Computed values

AlBr$_{2}$Cl* ⟶ AlBr$_{2}$* + Cl* at the Al-terminated (110) facet of γ-phase TiAl by rev-vdW-DF2 → Al-Cl distance in the transition state (breaking bond) 3.13 Å, magnitude of the transition state's imaginary frequency (rigid slab) 63 cm-1, net Bader charge on the adsorbate in the transition state -1.53 e, zero-point correction to the forward barrier -0.01 eV
AlCl* → Al* + Cl* on Rh(211) by rev-vdW-DF2 → Al-Cl distance in the transition state (breaking bond) 2.67 Å, magnitude of the transition state's imaginary frequency (rigid slab) 116 cm-1, net Bader charge on the adsorbate in the transition state 0.99 e, zero-point correction to the forward barrier -0.01 eV